DFT results

## reaction MoCp2* → Mo(Cp)* + (Cp)* on Mo(111)
rev-vdW-DF2 results
Mo-C distance in the transition state (breaking bond): 3.13 Å
magnitude of the transition state's imaginary frequency (rigid slab): 97 cm-1
net Bader charge on the adsorbate in the transition state: -1.49 e
zero-point correction to the forward barrier: -0.11 eV

## a-Si3N4 surface bearing 4.3 NH2 groups and 4.3 NH groups per nm², reaction N-H* + HfI4 → N-HfI3* + HI at a full inhibitor layer of acetic acid (bound by AcOH + NH2* → C2H3O2* + NH3; 4.3 per nm²), at a gas pressure of 10 Pa, in a 1.16 nm² simulation cell
transition-state theory on ωB97M-V//r2SCAN+rVV10 results
remark: not checked against measurements; its edge-sharing tetrahedra may be unusually reactive; one patch of a glass that a learned potential made; the slab has a lower form; with estimated vibrations
Arrhenius activation energy of the reaction from the adsorbed state (250 °C): 1.69 eV
log10 of the rate constant of the reaction from the adsorbed state in s⁻¹ (250 °C): -3.2
log10 of the reverse rate constant in s⁻¹ (250 °C): 9.5
log10 of the reaction probability per collision (250 °C): -5.7

## LuAgSn (P-62m), cell and coordinates from the r²SCAN meta-GGA
r2SCAN with spin–orbit coupling results
product ρλ of resistivity and mean free path (constant mean free path, along a): 101 ×10⁻¹⁶ Ω m²
product ρλ of resistivity and mean free path (constant mean free path, along c): 47.1 ×10⁻¹⁶ Ω m²
product ρλ of resistivity and mean free path (constant mean free path, from the conductivity's mean over directions): 73.2 ×10⁻¹⁶ Ω m²

## methylated a-SiO2 (SiOCH model) with 2.8 Si-CH3 and 1.4 OH per nm², reaction O-H* + Ta(NMe2)5 → O-Ta(NMe2)4* + HNMe2 (Ta(NMe2)5 = pentakis(dimethylamido)tantalum) at a full inhibitor layer of (dimethylamino)trimethylsilane (bound by SiMe3(NMe2) + H* → SiC3H9* + C2H7N; 0.7 per nm²), at a gas pressure of 10 Pa, in a 1.45 nm² simulation cell
transition-state theory on HSE06-D3(BJ)//r2SCAN+rVV10 results
remark: not checked against measurements; one patch of a glass that a learned potential made; the slab may have a lower form; with estimated vibrations
Arrhenius activation energy of the reaction from the adsorbed state (250 °C): 0.94 eV
log10 of the rate constant of the reaction from the adsorbed state in s⁻¹ (250 °C): 4.8
log10 of the reverse rate constant in s⁻¹ (250 °C): 4.8
log10 of the reaction probability per collision (250 °C): -7.3

## gas-phase dissociative electron attachment e⁻ + Nb(NtBu)(OH)2 → Nb(NtBu)(OH)⁻ + OH
B2GP-PLYP-D3(BJ)//ωB97X-D3(BJ) results
remark: not checked against measurements; a ground state's spin is unsure
thermochemical threshold energy at 0 K: 4.66 eV

## clean ruthenium (0001) surface, reaction [C4H9S]* + HfCp2Cl2 → Cl* + [C4H9S]Hf(C5H5)2Cl (HfCp2Cl2 = dichlorobis(cyclopentadienyl)hafnium) at a full inhibitor layer of butanethiol (bound by BuSH → C4H9S* + ½ H2; 5.7 per nm²), less one molecule per cell,, at a gas pressure of 10 Pa, in a 1.57 nm² simulation cell
transition-state theory on r2SCAN+rVV10 results
remark: not checked against measurements; a higher saddle may lie on the way; from a constrained structure, not a true saddle; with estimated vibrations
log10 of the prefactor of the reaction from the adsorbed state in s⁻¹ (250 °C): 11.6
log10 of the rate constant of the reaction from the adsorbed state in s⁻¹ (250 °C): -18.1

## amorphous HfO2 with 6.7 OH/nm², (cyclopentadienyl)tris(dimethylamido)hafnium adsorbed on a full inhibitor layer of bis(dimethylamino)dimethylsilane (bound by SiMe2(NMe2)2 + H* → SiC4H12N* + C2H7N; 1.7 per nm²), 1.19 nm² periodic slab model
transition-state theory on ωB97M-V//r2SCAN+rVV10 results
remark: not checked against measurements; one patch of a glass that a learned potential made; with estimated vibrations
Arrhenius activation energy of molecular desorption (250 °C): 0.82 eV
log10 of the rate constant of molecular desorption in s⁻¹ (150 °C): 9.4
log10 of the rate constant of molecular desorption in s⁻¹ (250 °C): 11.2
log10 of the rate constant of molecular desorption in s⁻¹ (350 °C): 12.5

## tungsten carbide (WC) (P-6m2), interstitial H atom, lowest-energy site, H coordinated by 3 W and 6 C, relative to gas-phase H2
RPBE on rescaled r2SCAN geometries results
remark: not checked against measurements
solution energy (without zero-point energy): 0.82 eV
solution energy (with zero-point energy from r2SCAN): 0.97 eV

## amorphous In-Zn oxide (In:Zn = 1:1), O atom (of a hydroxyl; neighbours In at 2.15 Å (which has 6 O), In at 2.16 Å (5 O), In at 2.64 Å (6 O); H at 0.970 Å; 0.97 Å from the defect) at interstitial H (charge +1; as a hydroxyl; nearest metals In at 2.5 Å, In at 2.6 Å, In at 2.9 Å, In at 3.2 Å and Zn at 3.2 Å)
DFT (r2SCAN) results
remark: such values missed their lab check; a learned potential made the glass; includes a lasting rearrangement of the glass
quadrupole coupling C_Q of ¹⁷O: -6.30 MHz
field-gradient asymmetry η: 0.59

## decomposition of surface-bound AlHBr2 to surface-bound AlBr2 and hydrogen adatom on W(110)
harmonic transition-state theory on rev-vdW-DF2 results
remark: this method missed its lab check on barriers
log10 of the forward rate constant in s⁻¹ (200 °C): 11.6
log10 of the forward rate constant in s⁻¹ (300 °C): 11.9
log10 of the forward rate constant in s⁻¹ (400 °C): 12.2
log10 of the reaction probability per collision from the gas (300 °C): 0.0

## silicon-doped HfO2 in the polar Pca2_1 phase, Si on 6.25% of cation sites, (001) layer, -1% biaxial strain, one quasi-random Hf30Si2O64 structure, lowest polarization-inversion path found with no constraint on the path, 32 formula units
DFT-LDA results
remark: not checked against measurements; the path passes a structure below both polar states
switching barrier: 14.7 meV per formula unit

## CF2 adsorbed on bare Ta(110), coverage 0.81 per nm², intact
r2SCAN+rVV10 results
remark: this method missed its lab check; at best metastable, as a reacted form is lower in r2SCAN+rVV10
adsorption energy (negative if bound): -2.93 eV

## a-InGaZnO4 (low density, 5.53 g/cc), O atom (bonded to 3 Ga; 2.98 Å from the defect) at an O vacancy (charge 0; the missing O was bonded to 1 In, 1 Ga and 2 Zn; nearest metals Ga at 1.6 Å, Zn at 1.8 Å, In at 2.2 Å, Zn at 2.6 Å and Ga at 3.5 Å)
DFT (r2SCAN) results
remark: such values missed their lab check; a learned potential made the glass
quadrupole coupling C_Q of ¹⁷O: 5.22 MHz
field-gradient asymmetry η: 0.28

## gaseous Ta(NtBu)H, name: (tert-butylimido)hydridotantalum
binary-encounter-Bethe (BEB) theory on Hartree-Fock orbitals with an ωB97M-V threshold results
remark: not checked against measurements; Hartree-Fock's electronic state may differ from DFT's; a ground state's spin is unsure; spin-contaminated; lacks the spin-orbit correction
total electron-impact ionization cross section at 50 eV: 18.4 Å²
total electron-impact ionization cross section at 70 eV: 19.1 Å²
total electron-impact ionization cross section at 100 eV: 18.3 Å²
total electron-impact ionization cross section at 200 eV: 14.2 Å²
total electron-impact ionization cross section at 500 eV: 8.26 Å²
total electron-impact ionization cross section at 1000 eV: 4.99 Å²

## H-terminated Si(100)-(2×1), one H per dimer atom, etch step (*Ge)2(*GeH)SiF + HF(g) + H2O(g) → (*Ge)(*GeH)SiF2 + *GeH + H2O(g) (HF breaking the Si-Ge back bond, with H2O as the proton's relay; Ge in place of three of the site's Si neighbours), in-plane supercell area: 1.18 nm2
rev-vdW-DF2//r2SCAN+rVV10 results
remark: not checked against measurements
co-adsorption energy of both molecules before reaction (negative if bound): -0.78 eV
reaction energy (from the separated reactants to the separated products): -0.63 eV
reaction energy (from the separated reactants to the adsorbed products, before desorption): -0.92 eV
desorption energy of the gaseous product: 0.29 eV

## gaseous Nb(CH3)3Cl2
ωB97X-D3(BJ) results
dipole moment: 0.05 D